| Crystal | Space group | System | Theory | Lowest optical phonon at the zone centre (negative if imaginary) [cm⁻¹] |
|---|---|---|---|---|
| LaInS₂ (lanthanum indium sulfide) | R-3m, rhombohedral | - | MACE-MPA-0 (machine-learned potential) | 33.82 |
| 1T-platinum disulphide | - | +3% (10-10) biaxial strain | r²SCAN+D3(BJ) | 294.6 |
| Ni-Au-Sn compound Ni₂AuSn | Fm-3m, cubic | - | PET-OMAD-S (machine-learned potential) | 138.1 |
| Nb-V-Al compound Nb₂V₃Al | R-3m, rhombohedral | - | DFT (r2SCAN) | 138.8 |